formula  symmetry  system  theory  remark  result
trigonal WSeS  P-3m1, trigonal  F atom occupying a Se lattice site (F_Se)  r2SCAN+rVV10 with HSE06 band edges  -  (+/0) defect level above the top of the valence band 0.54 eV; (+/0) defect level below the bottom of the conduction band 0.85 eV; (0/-) defect level above the top of the valence band 1.29 eV; (0/-) defect level below the bottom of the conduction band 0.10 eV
monoclinic SrSiN2  P21/c, monoclinic  missing Si atom (v_Si)  r2SCAN with HSE06 band edges  -  (2+/+) defect level above the top of the valence band 1.44 eV; (2+/+) defect level below the bottom of the conduction band 2.64 eV; (-/3-) defect level above the top of the valence band 1.91 eV; (-/3-) defect level below the bottom of the conduction band 2.17 eV; (3-/4-) defect level above the top of the valence band 2.21 eV; (3-/4-) defect level below the bottom of the conduction band 1.86 eV
monoclinic Sr2TaN3  C2/c, monoclinic  H interstitial (H_i)  DD-RSH-CAM  -  (+/-) defect level above the top of the valence band 2.74 eV; (+/-) defect level below the bottom of the conduction band 1.26 eV
4H-SnS2  P63mc, hexagonal  Ga atom occupying a Sn lattice site (Ga_Sn)  r2SCAN+rVV10 with HSE06 band edges  -  (0/-) defect level above the top of the valence band 0.76 eV; (0/-) defect level below the bottom of the conduction band 1.40 eV
InVO4  Cmcm  O vacancy, site 8f at 0 0.25 0.05  r2SCAN with HSE06 band edges  further charges may be stable  (+/0) defect level above the top of the valence band 2.91 eV; (+/0) defect level below the bottom of the conduction band 1.80 eV; (0/-) defect level above the top of the valence band 3.76 eV; (0/-) defect level below the bottom of the conduction band 0.95 eV
Mg2AsN3  Cmc21  Li on Mg's site  HSE06 hybrid DFT  further charges may be stable  (0/-) defect level above the top of the valence band 0.75 eV; (0/-) defect level below the bottom of the conduction band 3.36 eV
orthorhombic Ga2Al2As2O9  Pbam, orthorhombic  As-on-Ga antisite (As_Ga)  r2SCAN with HSE06 band edges  further charges may be stable  (2+/0) defect level above the top of the valence band 1.95 eV; (2+/0) defect level below the bottom of the conduction band 3.05 eV; (0/-) defect level above the top of the valence band 4.09 eV; (0/-) defect level below the bottom of the conduction band 0.91 eV; (-/4-) defect level above the top of the valence band 4.33 eV; (-/4-) defect level below the bottom of the conduction band 0.67 eV
tetragonal Ag2CdO4  I41/a, tetragonal  H interstitial (H_i)  HSE06 hybrid DFT  further charges may be stable  (+/0) defect level above the top of the valence band 1.67 eV; (+/0) defect level below the bottom of the conduction band 0.48 eV